Computed values

* CuPdTe3 (space group No. 129): r2SCAN+rVV10 net magnetic moment 0.00 μB/atom
* Cs10Nb2Pb5Sn4S8 (space group No. 8): r2SCAN+rVV10 net magnetic moment 0.00 μB/atom